Compound & Symmetry & Case & Theory & Calculated band-gap energy [eV] \\
\hline
AgZnGaSe3 & Cm & (010) face, film thickness 10.0 Å & hybrid DFT (HSE06) & 2.31 \\